1. protonolysis reaction Ni(CH₂CHCH₂)₂(g) + HI(g) → Ni(CH₂CHCH₂)I(g) + CH₃CHCH₂(g): transition-state theory with Eckart tunneling on r2SCAN-D4//ωB97X-D3(BJ) (remark: the same calculation in ωB97M-V missed its lab check on rates) log10 k_HPL at 100 °C (k in cm³/molecule/s) -11.0, log10 k_HPL at 200 °C (k in cm³/molecule/s) -11.4, log10 k_HPL at 300 °C (k in cm³/molecule/s) -11.7, log10 k_HPL at 400 °C (k in cm³/molecule/s) -11.8